Calculations on a beryllium monovacancy in tetragonal CdBeS2 (space group I-42d) (in the growth that favours it most) with r2SCAN with HSE06 band edges yield an E_f(q = -2, EF = E_VBM) of 4.85 eV.
Calculations on substitutional sulfur on the oxygen site in 3R-CuRhO2 (in the growth that favours it most) with r2SCAN with HSE06 band edges yield an E_f(q = 0, EF = E_VBM) of 1.22 eV.